DFT results

When RhV in Cmmm, #65 is calculated with DFT-r2SCAN, the occupation n_3d per V atom is 3.8, the mean energy of the filled vanadium 3d states measured from the Fermi level is -2.07 eV, the occupation n_4d per Rh atom is 8.2 and the mean energy of the filled rhodium 4d states measured from the Fermi level is -3.41 eV.
When InIr₂Y₂ in C2/c, #15 is calculated with DFT-r2SCAN, the occupation n_4d per Y atom is 2.0, the mean energy of the filled yttrium 4d states measured from the Fermi level is -2.70 eV, the occupation n_5d per Ir atom is 8.1, the mean energy of the filled iridium 5d states measured from the Fermi level is -2.82 eV, the occupation n_5s per In atom is 1.2 and the mean energy of the filled indium 5s states measured from the Fermi level is -6.40 eV.
When Al₅CuNi₂Ti₂ in P4/mbm, #127 is calculated with DFT-r2SCAN, the occupation n_3p per Al atom is 2.5 and the mean energy of the filled aluminum 3p states measured from the Fermi level is -3.79 eV.
When half-Heusler CoZrSb is calculated with DFT-r2SCAN, the occupation n_5p per Sb atom is 3.7 and the band center ε_5p − E_VBM of occupied Sb states is -3.29 eV.
When Ga₂BaSi₂ in Pnma, #62 is calculated with DFT-r2SCAN, the occupation n_5p per Ba atom is 5.9, the mean energy of the filled barium 5p states measured from the Fermi level is -14.20 eV, the occupation n_4s per Ga atom is 1.1, the mean energy of the filled gallium 4s states measured from the Fermi level is -7.22 eV, the occupation n_4p per Ga atom is 2.3 and the mean energy of the filled gallium 4p states measured from the Fermi level is -4.00 eV.
When RhHf₆Te₂ in P6̄2m, #189 is calculated with DFT-r2SCAN, the occupation n_5d per Hf atom is 3.2, the mean energy of the filled hafnium 5d states measured from the Fermi level is -2.33 eV, the occupation n_4d per Rh atom is 8.2, the mean energy of the filled rhodium 4d states measured from the Fermi level is -3.63 eV, the occupation n_5s per Te atom is 1.5 and the mean energy of the filled tellurium 5s states measured from the Fermi level is -13.62 eV.
When Pd₅CoTi₆ in C2/m, #12 is calculated with DFT-r2SCAN, the occupation n_3d per Ti atom is 2.8, the mean energy of the filled titanium 3d states measured from the Fermi level is -1.94 eV, the occupation n_3d per Co atom is 7.8, the mean energy of the filled cobalt 3d states measured from the Fermi level is -2.42 eV, the occupation n_4d per Pd atom is 9.2 and the mean energy of the filled palladium 4d states measured from the Fermi level is -3.96 eV.
We ran r2SCAN+rVV10 on TaSn₂Na₃Se₆ in C2/m, #12 and found that its occupation n_5s per Sn atom is 1.8, its band center ε_5s − E_VBM of occupied Sn states is -6.23 eV, its occupation n_5p per Sn atom is 1.8, its occupation n_5d per Ta atom is 3.6, its occupation n_4p per Se atom is 4.7 and its band center ε_4p − E_VBM of occupied Se states is -3.45 eV.
When TbPdGe2 in Immm is calculated with DFT-r2SCAN, the occupation n_4p per Ge atom is 2.8 and the mean energy of the filled germanium 4p states measured from the Fermi level is -3.35 eV.
When sarcopside-type cobalt phosphate is calculated with r2SCAN+U, the occupation n_3d per Co atom is 7.2, the band center ε_3d − E_VBM of occupied Co states is -2.55 eV, the occupation n_3p per P atom is 1.0, the band center ε_3p − E_VBM of occupied P states is -6.08 eV, the occupation n_2p per O atom is 5.1 and the band center ε_2p − E_VBM of occupied O states is -3.91 eV.
When Ga₄Au₂PdCa in R3̄m, #166 is calculated with DFT-r2SCAN, the occupation n_4p per Ga atom is 2.2 and the mean energy of the filled gallium 4p states measured from the Fermi level is -3.56 eV.
When AlTi₂Sc in Cmcm, #63 is calculated with DFT-r2SCAN, the occupation n_3d per Sc atom is 1.8, the mean energy of the filled scandium 3d states measured from the Fermi level is -1.13 eV, the occupation n_3d per Ti atom is 2.9, the mean energy of the filled titanium 3d states measured from the Fermi level is -1.13 eV, the occupation n_3p per Al atom is 2.6 and the mean energy of the filled aluminum 3p states measured from the Fermi level is -1.95 eV.
When PdRhTe4 in P2/m is calculated with r2SCAN+rVV10, the occupation n_5p per Te atom is 4.1 and the mean energy of the filled tellurium 5p states measured from the Fermi level is -3.30 eV.
We ran DFT-r2SCAN on Mg₄Sr₂Ge₃Si in P4̄m2, #115 and found that its occupation n_4s per Ge atom is 1.7, its mean energy of the filled germanium 4s states measured from the Fermi level is -8.15 eV, its occupation n_4p per Ge atom is 4.2, its mean energy of the filled germanium 4p states measured from the Fermi level is -1.93 eV, its occupation n_3p per Si atom is 3.6 and its mean energy of the filled silicon 3p states measured from the Fermi level is -2.29 eV.
When FrH₅I₂O₆F₄ in P2₁/c, #14 is calculated with DFT-r2SCAN, the occupation n_2p per F atom is 5.6 and the band center ε_2p − E_VBM of occupied F states is -3.02 eV.
When SnBaB₁₂ in Fm3̄m, #225 is calculated with DFT-r2SCAN, the occupation n_2p per B atom is 2.5 and the band center ε_2p − E_VBM of occupied B states is -4.32 eV.
When TaTl₃Se₃S in R3m, #160 is calculated with r2SCAN+rVV10, the occupation n_3p per S atom is 4.5 and the band center ε_3p − E_VBM of occupied S states is -2.07 eV.
We ran r2SCAN+U on LaCrSbO6 in Cc and found that its occupation n_5s per Sb atom is 0.7, its band center ε_5s − E_VBM of occupied Sb states is -7.84 eV, its occupation n_5p per Sb atom is 1.0, its band center ε_5p − E_VBM of occupied Sb states is -4.77 eV, its occupation n_2p per O atom is 4.9 and its band center ε_2p − E_VBM of occupied O states is -2.63 eV.
When C32H40N2S2 in P-1 is calculated with r2SCAN+rVV10, the occupation n_3p per S atom is 3.8 and the band center ε_3p − E_VBM of occupied S states is -3.91 eV.
We ran r2SCAN+rVV10 on Al₂Fr₃As₃ in P2₁/m, #11 and found that its occupation n_3p per Al atom is 1.8, its occupation n_4s per As atom is 1.6, its band center ε_4s − E_VBM of occupied As states is -9.72 eV, its occupation n_4p per As atom is 4.3 and its band center ε_4p − E_VBM of occupied As states is -1.69 eV.
When YMnGe in Pnma is calculated with DFT-r2SCAN, the occupation n_4d per Y atom is 2.2, the mean energy of the filled yttrium 4d states measured from the Fermi level is -2.20 eV, the occupation n_3d per Mn atom is 5.5, the mean energy of the filled manganese 3d states measured from the Fermi level is -3.29 eV, the occupation n_4s per Ge atom is 1.4 and the mean energy of the filled germanium 4s states measured from the Fermi level is -9.04 eV.
We ran r2SCAN+U on KCeCr2O8 in P-3m1 and found that its occupation n_3d per Cr atom is 3.9, its band center ε_3d − E_VBM of occupied Cr states is -6.16 eV, its occupation n_2p per O atom is 4.7 and its band center ε_2p − E_VBM of occupied O states is -4.56 eV.
We ran r2SCAN+rVV10 on BaAt₂ in P6̄2m, #189 and found that its occupation n_5p per Ba atom is 6.0, its band center ε_5p − E_VBM of occupied Ba states is -12.69 eV, its occupation n_6p per At atom is 5.7 and its band center ε_6p − E_VBM of occupied At states is -1.36 eV.
When SnAl₃La₂ in Pmm2, #25 is calculated with DFT-r2SCAN, the occupation n_5d per La atom is 2.2, the mean energy of the filled lanthanum 5d states measured from the Fermi level is -1.65 eV, the occupation n_4f per La atom is 0.1, the mean energy of the filled lanthanum 4f states measured from the Fermi level is -1.57 eV, the occupation n_3p per Al atom is 2.2 and the mean energy of the filled aluminum 3p states measured from the Fermi level is -2.30 eV.
We ran DFT-r2SCAN on Sn₂Ga₃NiSc₃ in P6̄2m, #189 and found that its occupation n_3d per Sc atom is 1.9, its mean energy of the filled scandium 3d states measured from the Fermi level is -2.09 eV, its occupation n_3d per Ni atom is 8.8, its mean energy of the filled nickel 3d states measured from the Fermi level is -2.39 eV, its occupation n_4s per Ga atom is 1.1 and its mean energy of the filled gallium 4s states measured from the Fermi level is -6.93 eV.
We ran DFT-r2SCAN on Al₂Pt₅Sc in I4/mmm, #139 and found that its occupation n_3d per Sc atom is 1.8, its mean energy of the filled scandium 3d states measured from the Fermi level is -3.24 eV, its occupation n_5d per Pt atom is 9.0, its mean energy of the filled platinum 5d states measured from the Fermi level is -3.89 eV, its occupation n_3p per Al atom is 2.2 and its mean energy of the filled aluminum 3p states measured from the Fermi level is -5.30 eV.
We ran DFT-r2SCAN on Zn₂Pt₂Mn in Cmmm, #65 and found that its occupation n_3d per Mn atom is 5.5, its mean energy of the filled manganese 3d states measured from the Fermi level is -3.44 eV, its occupation n_5d per Pt atom is 9.2, its mean energy of the filled platinum 5d states measured from the Fermi level is -3.57 eV, its occupation n_3d per Zn atom is 10 and its mean energy of the filled zinc 3d states measured from the Fermi level is -7.79 eV.
We ran DFT-r2SCAN on Ca₄NF₅ in Immm, #71 and found that its occupation n_2p per N atom is 4.9, its band center ε_2p − E_VBM of occupied N states is -0.47 eV, its occupation n_2p per F atom is 5.8 and its band center ε_2p − E_VBM of occupied F states is -5.86 eV.
We ran DFT-r2SCAN on LaYPdSe3 in P21/m and found that its occupation n_4p per Se atom is 4.6 and its band center ε_4p − E_VBM of occupied Se states is -3.33 eV.
When Al₃WTi₄ in P4/mmm, #123 is calculated with DFT-r2SCAN, the occupation n_3d per Ti atom is 3.0, the mean energy of the filled titanium 3d states measured from the Fermi level is -1.93 eV, the occupation n_5d per W atom is 5.2, the mean energy of the filled tungsten 5d states measured from the Fermi level is -2.12 eV, the occupation n_3p per Al atom is 2.5 and the mean energy of the filled aluminum 3p states measured from the Fermi level is -3.14 eV.
We ran DFT-r2SCAN on YNi2Sb in P63/mmc and found that its occupation n_4d per Y atom is 2.3, its mean energy of the filled yttrium 4d states measured from the Fermi level is -2.56 eV, its occupation n_3d per Ni atom is 8.9, its mean energy of the filled nickel 3d states measured from the Fermi level is -1.87 eV, its occupation n_5s per Sb atom is 1.5 and its mean energy of the filled antimony 5s states measured from the Fermi level is -10.64 eV.
When Y2ScPt2 in P4/mbm is calculated with DFT-r2SCAN, the occupation n_4d per Y atom is 2.0, the mean energy of the filled yttrium 4d states measured from the Fermi level is -2.72 eV, the occupation n_3d per Sc atom is 1.7, the mean energy of the filled scandium 3d states measured from the Fermi level is -1.99 eV, the occupation n_5d per Pt atom is 9.0 and the mean energy of the filled platinum 5d states measured from the Fermi level is -3.79 eV.